RbK3(NO3)4 (R32); DFT-r2SCAN; quadrupole coupling size (K) 0.471 MHz; highest NQR line (K) 0.239 MHz
triclinic ScAu$_{8}$Ga$_{2}$ (P$\bar{1}$); DFT-r2SCAN; quadrupole coupling size (Ga) 18.5 MHz; highest NQR line (Ga) 9.60 MHz
tetragonal Ca$_{2}$Ir$_{3}$PdSn$_{4}$ (P$\bar{4}$m2); DFT-r2SCAN; quadrupole coupling size (Pd) 103 MHz; highest NQR line (Pd) 31.0 MHz
monoclinic ZrPd$_{8}$Al$_{2}$ (C2/m); DFT-r2SCAN; quadrupole coupling size (Al) 4.00 MHz; highest NQR line (Al) 1.07 MHz
tetragonal Mg$_{2}$AuGe (P4/mmm); DFT-r2SCAN; quadrupole coupling size (Ge) 19.4 MHz; highest NQR line (Ge) 3.23 MHz
tetragonal Ca$_{2}$MgPt$_{4}$Si$_{3}$ (P$\bar{4}$m2); DFT-r2SCAN; quadrupole coupling size (Mg) 3.03 MHz; highest NQR line (Mg) 0.909 MHz
tetragonal Ti$_{2}$Ta$_{2}$Co (I4/mmm); DFT-r2SCAN; quadrupole coupling size (Ta) 768 MHz; highest NQR line (Ta) 165 MHz; field gradient Vzz (Co) -4.10 ×10²¹ V/m²; field gradient's asymmetry (Co) 0.00; quadrupole coupling size (Co) 41.6 MHz; highest NQR line (Co) 8.92 MHz
NbNi2Pt6 (C2/m); DFT-r2SCAN; quadrupole coupling size (Ni) 21.1 MHz; highest NQR line (Ni) 11.0 MHz
tetragonal La$_{2}$RuZnC (P4/mmm); DFT-r2SCAN; quadrupole coupling size (Ru) 307 MHz; highest NQR line (Ru) 92.2 MHz; field gradient Vzz (Zn) -2.27 ×10²¹ V/m²; field gradient's asymmetry (Zn) 0.00; quadrupole coupling size (Zn) 6.70 MHz; highest NQR line (Zn) 2.01 MHz
orthorhombic MnCr$_{2}$TaO$_{8}$ (Cmmm); r²SCAN+U; quadrupole coupling size (Cr) 17.4 MHz; highest NQR line (Cr) 9.51 MHz; field gradient Vzz (Ta) 25.3 ×10²¹ V/m²; field gradient's asymmetry (Ta) 0.10; quadrupole coupling size (Ta) 1937 MHz; highest NQR line (Ta) 415 MHz
monoclinic Tl$_{2}$PbHfSe$_{4}$ (C2/c); r²SCAN+rVV10; quadrupole coupling size (Hf) 121 MHz; highest NQR line (Hf) 23.3 MHz
monoclinic BiNi$_{2}$BP$_{2}$O$_{10}$ (P2$_{1}$/m); r²SCAN+U; quadrupole coupling size (Ni) 15.5 MHz; highest NQR line (Ni) 8.81 MHz; field gradient Vzz (B) 0.48 ×10²¹ V/m²; field gradient's asymmetry (B) 0.82; quadrupole coupling size (B) 0.473 MHz; highest NQR line (B) 0.262 MHz